First-principles data

PBEsol predicts that Li2TlAsS4(100) in I-42m (t_film = 9.9 Å) has a VBM depth below vacuum of 5.98 eV.